Calculated properties

Q: What does MS2 give for Ti2MoGa (P4/mmm, #123)?
A: The mean atomic volume is 16 Å^3/atom.

Q: What does OFR2 give for IrRhCdPb (F-43m, #216)?
A: The mean atomic volume is 17 Å^3/atom.

Task: estimate the DFT (r2SCAN) result for AuCuSb2Se4 (I-4, #82).
Answer: mean atomic volume 29 Å^3/atom

Task: estimate the hybrid DFT (HSE06) result for Cd5SSe2Te2 (R3m).
Answer: mean atomic volume 24 Å^3/atom

Task: estimate the hybrid DFT (HSE06) result for Sc6Lu2InS3 (C2/m, #12).
Answer: mean atomic volume 22 Å^3/atom

Task: estimate the DFT-PBEsol result for ZrRh2Pd (P4/mmm, #123).
Answer: mean atomic volume 15 Å^3/atom

Q: What does r²SCAN+D4 give for CsSiH2 (C2, #5)?
A: The mean atomic volume is 27 Å^3/atom.

Task: estimate the hybrid DFT (HSE06) result for ordered ZnS0.25Te0.75 (I-42m, #121).
Answer: mean atomic volume 26 Å^3/atom

Task: estimate the WC result for Pd3In (Pm-3m, #221) ([110] axis strained uniaxially by +0.8%).
Answer: mean atomic volume 16 Å^3/atom

Task: estimate the PET-OMat-S (machine-learned potential) result for CuSbSn (P4/nmm, #129).
Answer: mean atomic volume 23 Å^3/atom

Task: estimate the DFT-PBEsol result for Sr2AuSb (Amm2, #38).
Answer: mean atomic volume 31 Å^3/atom

Q: What does DFT (LDA) give for Sc2HfIr2 (P-3m1)?
A: The mean atomic volume is 19 Å^3/atom.